First-principles data

compound  symmetry  method  remark  result
SrPb2P2O8  R-3m, #166  revTPSS  doubtful: it includes the strain energy of another functional's geometry  ΔEf -2.23 eV/atom
AuInTe2 (gold indium telluride)  I4/mcm, #140  rSCAN  -  electronic DOS in a window of about ±0.4 eV centered on the Fermi energy 0.519 states/eV per atom